Calculated properties

## hydrolysis of Si(OSiH₃)₃–OH (a cluster mimicking SiO₂) at the Si–O bond promoted by HF(aq), microsolvated by 3 extra waters, 1 mol/L etchant, associative route
LC-ωPBE-D3(BJ)/SMD//B3LYP-D4 results
remark: this method missed its lab check; the change with temperature is unreliable
base-10 logarithm of the per-bond Eyring rate in s⁻¹ at 80 °C and an etchant concentration of 1 mol L⁻¹: -1.2

## Ge (space group Fd3̄m, No. 227), Ge-site S impurity at the 30-degree Shockley partial dislocation, Burgers vector 1/6⟨112⟩, line along ⟨110⟩, glide plane (111), core structure: glide set, with its core atoms paired along the line, one defect per 16.1 Å of line
dielectric-dependent r²SCAN hybrid on r²SCAN geometries results
remark: the same calculation in r2SCAN missed its lab check in Si; an electronic state is unsure
dislocation binding energy with the Fermi level at the middle of the band gap, positive if attractive, defect charge +1 in the bulk and 0 at the dislocation core: 1.20 eV

## non-crystalline In–Ga–Zn oxide with [In]:[Ga]:[Zn] = 3:2:1, In atom (neighbours O at 2.07, 2.12, 2.15 and 2.20 Å; nearest metal Ga at 2.94 Å; 1.98 Å from the defect) with the most spin in its sphere at an O vacancy with one H 2.8 Å away (charge 0; as H on metal; the missing O was bonded to 1 In, 1 Ga and 2 Zn; the metals nearest to the vacant site are Ga at 2.0 Å, In at 2.0 Å, Zn at 2.2 Å, Zn at 2.5 Å and In at 3.6 Å)
HSE06 on r²SCAN geometries results
remark: a learned potential made the glass; it may ionize in a larger cell; this form is never the stable one in HSE06
local s spin magnetization inside the PAW sphere: 0.078 electrons
p-electron spin moment of the atom within its PAW sphere: 0.044 electrons
d-orbital spin population in the atom's PAW sphere: 0.010 electrons

## LuPdGe (space group Imm2, No. 44), lattice constants a < c < b
r²SCAN results
unit cell dimension a: 4.321 Å
lattice parameter b: 20.445 Å
c: 7.534 Å

## the aqueous oxidation of the Ge-Ge bond of Ge(GeH3)2(OH)-GeH3 (a cluster model of germanium) by ClO⁻, 3 further explicit waters, etchant at 1 mol/L, one-step oxidation
ωB97M-V/C-PCM//B3LYP-D4 results
remark: this method missed its lab check
G(reactant complex) − G(separated reactants) at 25 °C: 25.7 kJ/mol
Gibbs energy of the transition state relative to the separated reactants (2 Ge-O bonds form, Ge-Ge breaks and O-Cl breaks, 25 °C): 84.1 kJ/mol
Gibbs free energy change from the separated reactants to the product complex at 25 °C: -327.5 kJ/mol

## Ru(0001) slab with an ordered (2×2) overlayer of O adatoms in threefold hcp positions (¼ monolayer), Mo atom (bonded to 3 C, and to O and 3 Ru of the surface) of intact adsorbed Mo(C6H6)2, adsorption density 0.99 nm⁻²
RPBE ΔSCF on r²SCAN+rVV10 geometries results
remark: its lab check passed, but had no case like this; partly dissociated, with a bond stretched by over 18%; its calibration, in a metal, may not carry over; at best metastable, as a reacted form is lower; a bond of the surface opens; less sure for a transition metal in a compound
Mo 3d5/2 BE (vs. E_F, one-point calibration to experiment): 228.03 eV

## non-crystalline GeO₂, reaction Ge-O + CH3OH → Ge-OCH3 + H-O of one molecule with one Ge-O bond, in the transition-state structure for one 1.75 Å bond of the attacked GeO4 unit, selected for a low-energy TS, the leaving O bridging 2 Ge at an angle of 113°
r²SCAN+rVV10 results
remark: a learned potential made the glass; the attacked bond doesn't fully break
imaginary-mode wavenumber with the rest of the host held rigid: 917 1/cm
distance between the attacked Ge and the leaving O: 1.98 Å
internuclear distance r between the attacked germanium and the oxygen of the attacking molecule: 1.87 Å
distance between the O of the molecule and the transferred H: 1.22 Å
distance between the leaving O and the transferred H: 1.22 Å

## oxygen vacancy with incorporated fluorine near the interface between amorphous La₂O₃ and the amorphous SiO₂ beneath it, 2.4 Å from interface 1 on the amorphous La₂O₃ side
HSE06 results
remark: one site in one model; a lower electronic state wasn't relaxed; a broken-symmetry spin state; includes a wider rearrangement of the stack; not checked against measurements
binding energy with respect to atomic F (positive = exothermic binding) at E_F = E_C of amorphous La₂O₃: 6.59 eV

## luzonite-type Ga₀.₇₅Al₀.₂₅As, point defect Mg(Al), ordered alloy, elemental reference states for all atomic chemical potentials
rev-vdW-DF2 with HSE06 band edges results
remark: not checked against measurements
E_form (E_F at midgap): 0.36 eV
stable charge state q at midgap E_F: -1 e

## monolayer ZrSe2 on a polar monolayer of α-In2Se3-type Al2Se3, 1×1 on 1×1 cells, the polar layer strained to fit, the polar layer's dipole towards ZrSe2, which lies on its fourfold side
r²SCAN+rVV10 results
remark: not checked against measurements; rough, as the gap is nearly or fully closed
binding energy per area between adjacent layers: 16.31 meV/Å^2
perpendicular distance between facing atomic planes of neighbouring layers: 3.190 Å
ΔV (vacuum above minus vacuum below): 1.756 V
interfacial electron transfer from the polar layer to the ZrSe₂ layer: 4.01 ×10¹² cm⁻²

## the aqueous reaction H3PO4 + Al(OH)2(NHAlCl2(H2O))(H2O) → P(O)(OH)2(OAlCl2(H2O)) + Al(OH)2(NH2)(H2O), undissociated molecules at 1 mol/L in pure water, no explicit solvent
r²SCAN-D4/SMD//B3LYP-D4 results
remark: checked against only a few measurements
free energy of reaction ΔG_r (T = 25 °C): -57.5 kJ/mol

## alpha-Al₂O₃, C(Al)-La(Al) associate, charge +2, spin 1/2, about C1 symmetry, nucleus: Al with 6 O at 1.84 to 1.97 Å, 3.75 Å from the atom with the most spin
PBEsol on HSE06 geometries results
remark: the sign means little, as η is near 1
²⁷Al quadrupolar coupling constant: -2.02 MHz

## h-BN, Mg(B)-N(B) associate, at the measured lattice, charge +1, C1 symmetry, atom: the defect's N, with 3 N as neighbours
r²SCAN results
single-atom spring constant k_max along the stiffest direction with all other atoms clamped: 72.6 eV/Å²
on-site force constant along the intermediate principal axis (all other atoms fixed): 53.3 eV/Å²
on-site IFC (softest axis, other atoms fixed): 19.1 eV/Å²

## the reaction MoO2I2* → MoO2I* + I* on Mo(110) precovered with 10.7 CO per nm², 1.12 nm² cell
harmonic transition-state theory on r²SCAN+rVV10//rev-vdW-DF2 results
remark: the same calculation in rev-vdW-DF2 missed its lab check on clean surfaces' barriers; the layer rearranges into a higher form than its reference, and a lower one may exist; the barrier may be too high, as the path starts above the reactants' lowest state; the saddle has no imaginary mode on a rigid slab; may be too fast, as any rise to the separated fragments isn't counted
log10 of the forward rate coefficient in s⁻¹ at 200 °C: -3.1
log10 of the forward rate coefficient in s⁻¹ at 300 °C: -0.4
log10 of the forward rate coefficient in s⁻¹ at 400 °C: 1.5

## GaP, point defect F(P)
DD-RSH-CAM results
remark: a charge may not be stable; a further charge may be stable
lowest stable charge state: -2 e

## diffusion of the pair of substitutional W and a vacancy on Si sites in bulk MnP-type NiSi
RPBE results
remark: not checked against measurements
energy barrier for migration: 1.16 eV

## isolated slab with 6 metal-atom layers built from bulk antipolar Pbca HfO₂ in the (100) orientation, top and bottom surfaces each with 2 HF added per 26 Å², Miller indices of the 10.0 × 5.2 × 5.0 Å cell
one-shot HSE06 on r²SCAN+rVV10 orbitals and geometries results
remark: not checked against measurements; the bare film is only metastable
total-energy change on adsorption per HF added to the pristine slab (negative if stabilizing): -2.270 eV

## vacuum-separated Hf₀.₅Zr₀.₅O₂ (100) slab containing 8 cation planes and constructed from the tetragonal structure (space group P42/nmc), indexing cell: 3.6 × 3.6 × 5.2 Å, cation order: alternating Hf/Zr planes, HCl coverage: 3 per 37 Å² cell on each face
r²SCAN+rVV10 results
remark: the same calculation in HSE06 missed its lab check; some molecules are loosely bound and turn easily; sensitive to the arrangement of H; the k-mesh can miss a band edge
average bulk-referenced IP of the two surfaces: 8.50 eV

## ferroelectric Pca2_1 ZrO₂(111) film sandwiched between Ru(0001) electrodes under short-circuit conditions, 6 cation planes thick, hcp Ru strained to fit the film, abrupt single-domain model, polarization counted from cubic fluorite, with 1/2 H added for each outermost cation at its top interface, polarized away from the top interface, planes counted from the interface that the polarization points away from
r²SCAN+rVV10 results
remark: not checked against measurements
layer-resolved out-of-plane cation–anion polar shift (cation layer 1): 0.18 Å
layer-resolved out-of-plane cation–anion polar shift (cation layer 2): 0.19 Å
layer-resolved out-of-plane cation–anion polar shift (cation layer 3): 0.18 Å
layer-resolved out-of-plane cation–anion polar shift (cation layer 4): 0.18 Å
layer-resolved out-of-plane cation–anion polar shift (cation layer 5): 0.18 Å
layer-resolved out-of-plane cation–anion polar shift (cation layer 6): 0.23 Å

## otherwise clean InN(101̄0) surface, reaction GeH4(g) + NH2* → NH(GeH3)* + H2(g) (exchange with a surface group; the two bonds swap partners) at a surface In atom, H bonded to a neighbouring N, A = 1.61 nm² per cell
rev-vdW-DF2//r²SCAN+rVV10 results
remark: not checked against measurements; the surface rearranged as it relaxed
E_a (relative to an intermediate): 1.02 eV
TS energy vs. separated reactants: 0.35 eV
ΔE‡_rev (referenced to an intermediate): 0.93 eV

## amorphous In-Ga oxide (In:Ga = 1:5), Ga atom (bonded to 5 O at 1.86 to 2.10 Å), defect-free, quenched sample 5
r²SCAN results
remark: such values missed their lab check; a learned potential made the glass
⁷¹Ga NMR quadrupolar coupling parameter C_Q: -13.0 MHz
EFG tensor asymmetry: 0.48

## interstitial-type H defect near the interface of an orthorhombic Hf₀.₅Zr₀.₅O₂(100) layer on non-crystalline Al₂O₃, 6.4 Å on the Hf₀.₅Zr₀.₅O₂ (orthorhombic) side of interface 1, bonded to 1 oxygen at charge +1 but to 1 hafnium and 2 zirconium at charge -1
HISS results
remark: one site in one model; a metastable level in HSE06; the H stays a proton, with its electrons on the stack's own atoms; the same calculation in HSE06 missed its lab check
thermodynamic transition level (+1/0) with respect to the valence band maximum of orthorhombic Hf₀.₅Zr₀.₅O₂: 5.93 eV
thermodynamic transition level (0/-1) with respect to the valence band maximum of orthorhombic Hf₀.₅Zr₀.₅O₂: 3.15 eV

## BH₃* dissociation to BH₂* + H* on B/Rh(211) with 10.3 B atoms/nm², supercell area of 1.07 nm²
harmonic transition-state theory on rev-vdW-DF2 results
remark: this method missed its lab check on clean surfaces' barriers
log10 of the forward rate coefficient in s⁻¹ at 200 °C: 10.4
log10 of the forward rate coefficient in s⁻¹ at 300 °C: 11.0
log10 of the forward rate coefficient in s⁻¹ at 400 °C: 11.4
log10 of the reverse rate constant in s⁻¹ at 300 °C, per site at unit coverages: 6.9
log10 γ at 300 °C, γ = reaction probability per gas-surface collision: 0.0

## hydrogenated amorphous silicon (a-Si:H) containing 10% hydrogen (H₁₂Si₁₀₈ supercell), reaction Si-H + CH3OH → Si-OCH3 + H2 of one molecule with one Si-H bond, one 1.5 Å site chosen for a low transition-state energy, attacked Si having nearest neighbours H (1.50 Å) and Si (2.32, 2.36, 2.37 Å), leaving H having 1 Si
r²SCAN on r²SCAN+rVV10 geometries results
remark: barely checked against measurements; a learned potential made the glass; other bonds change too; probably about 0.2 eV too low, to judge by coupled cluster on molecules; includes the molecule's move from another atom, where it may react more easily
barrier height from the molecule's lowest-energy configuration adjacent to the bond: 1.54 eV

## adsorbed AlH(CH₃)₂ on the aluminum-terminated (110) surface of Al₃Ti already bearing 3.6 CH₃CH(CH₃)O per square nanometer, supercell area of 1.4 nm²
optB88-vdW//rev-vdW-DF2 results
remark: the same calculation in rev-vdW-DF2 missed its lab check on clean surfaces; the layer rearranges into a higher form than its reference, and a lower one may exist; an adsorbed state may be short-lived; it binds differently on the clean surface
shift in adsorption energy vs. the clean surface (positive if weaker): 0.48 eV

## transition state of the gas-phase ligand exchange Mo(N(CH3)2)4 + Si2H6 → MoH(N(CH3)2)3 + CH3N(CH3)SiH2SiH3, triplet pathway, step 2 of 2
ωB97X-V results
separation of the silicon and nitrogen atoms between which the reaction forms a bond: 1.98 Å
Mayer bond order of the new Si–N bond made by the reaction: 0.61

## SrO (space group Fm3̄m, No. 225), (211) cleavage, 7.30 Å × 8.94 Å simulation cell, separated along a stepped cut
r²SCAN results
remark: not checked against measurements; may depend on the slab's thickness
relaxed W_sep (two-surface total, lowest-energy r2SCAN geometry found): 2.63 J m-2

## GaAs, B(Ga)-V(Ga) associate, charge -1, spin 1, about Cs symmetry, nucleus: As with 4 Ga at 2.45 to 2.48 Å, 7.9 Å from the atom with the most spin, mean of 2 alike
HSE06 results
remark: the isotropic part lacks core polarization; in a test radical the isotropic part was over 25% off the all-electron value
⁷⁵As isotropic hyperfine coupling constant a_iso: 8.66 MHz
⁷⁵As dipolar hyperfine coupling A_dip (A∥ = A_iso + 2A_dip): 8.12 MHz

## protonolysis reaction InCl₃(g) + HBr(g) → InBrCl₂(g) + HCl(g)
transition-state theory with Eckart tunneling on PBE0-D3(BJ)//ωB97X-D3(BJ) results
remark: the same calculation in ωB97M-V missed its lab check on rates; overstated, as the saddle lies below the reactants
log10 k at 100 °C (high-pressure limit, k in cm³ molecule⁻¹ s⁻¹): -9.7
log10 k at 200 °C (high-pressure limit, k in cm³ molecule⁻¹ s⁻¹): -10.2
log10 k at 300 °C (high-pressure limit, k in cm³ molecule⁻¹ s⁻¹): -10.6
log10 k at 400 °C (high-pressure limit, k in cm³ molecule⁻¹ s⁻¹): -10.9

## monoclinic ZrO₂ (space group P2₁/c, No. 14), Al(Zr)-La(Zr) associate, net charge -2 e
r²SCAN results
remark: such values missed their lab check
ΔE_B(O 1s) relative to the perfect crystal (initial state, mean of 2 atoms 3.3 Å from the defect centre): -0.62 eV
O 1s binding energy shift from the defect-free crystal in the initial-state approximation, for one atom 3.4 Å from the defect centre (lower value of 2 site types at this distance): -1.10 eV
initial-state O 1s core-level shift (CLS, binding-energy scale) from pristine bulk for one atom in the shell 3.4 Å from the defect center, higher in value of the shell's 2 site classes: -0.57 eV
O 1s initial-state CLS (binding-energy scale, perfect-crystal reference) of one atom at a distance of 3.8 Å from the defect centre: -0.33 eV
O 1s initial-state CLS (binding-energy scale, perfect-crystal reference) of one atom at a distance of 4.0 Å from the defect centre: -0.53 eV
O 1s initial-state CLS (binding-energy scale, perfect-crystal reference) of one atom at a distance of 4.3 Å from the defect centre: -0.56 eV

## V_O+H near the SiO₂/relaxed Si₀.₂₅Ge₀.₇₅(001) interface, 0.0 Å from interface 1 on the amorphous SiO₂ side
HISS results
remark: one site in one model; not checked against measurements
passivation reaction energy E_r (products minus reactants) using H₂ molecules as the reference, with the Fermi level halfway between the Si₀.₂₅Ge₀.₇₅ band edges: 1.06 eV

## reaction Sc(Me-amd)Cp2* → Sc(Me-amd)(Cp)* + (Cp)* on Al/Sc-terminated Al3Sc(111) precovered with 3.4 C2H5 per nm², 2.03 nm² cell, Me-amd: N,N'-dimethylacetamidinate
harmonic transition-state theory on optB88-vdW//rev-vdW-DF2 results
remark: the same calculation in rev-vdW-DF2 missed its lab check on clean surfaces' barriers; may be too fast, as any rise to the separated fragments isn't counted
log10 of the forward rate coefficient in s⁻¹ at 200 °C: -0.4
log10 of the forward rate coefficient in s⁻¹ at 300 °C: 1.7
log10 of the forward rate coefficient in s⁻¹ at 400 °C: 3.2